Computed values

Ba4Hf3O10 in #139 was studied in DFT-PBEsol, where its enthalpy of formation equals -3.34 eV/atom. Within DFT (LDA), CaGa4P4S in R3m (remark: doubtful: it includes the strain energy of another functional's geometry) is found to have an enthalpy of formation of -0.64 eV/atom. Within DFT (r2SCAN), Hg4STe4Zn in #8 is found to have an enthalpy of formation of -0.28 eV/atom. Within DFT-PBEsol, CuNa2O2Rb in #107 is found to have an enthalpy of formation of -1.12 eV/atom. Within hybrid DFT (HSE06), CuLaOS in #67 is found to have an enthalpy of formation of -2.20 eV/atom. Within DFT (r2SCAN), LaO3Sb in #160 is found to have an enthalpy of formation of -2.60 eV/atom. Within hybrid DFT (HSE06), SrIr5 in P6/mmm is found to have an enthalpy of formation of 0.08 eV/atom. Au2ZnGeSe4 in I-42m was studied in hybrid DFT (HSE06), where its enthalpy of formation equals -0.26 eV/atom.